First-principles data

Crystal  System  Functional  Remark  C_Q (e²qQ/h) of ⁷¹Ga [MHz]  Asymmetry η_Q of the quadrupole coupling tensor
amorphous gallium-zinc oxide (5:1 Ga:Zn)  Ga atom (bonded to 5 O; 3.96 Å from the defect) at an O vacancy with one H 2.2 Å away (charge -1; as H on metal; the missing O was bonded to 2 Ga and 1 Zn; the metals nearest to the vacant site are Ga at 1.6 Å, Ga at 1.7 Å, Zn at 2.4 Å, Ga at 3.0 Å and Ga at 3.1 Å)  r2SCAN  such values missed their lab check; a learned potential made the glass; metals trap two of the electrons  5.4  0.34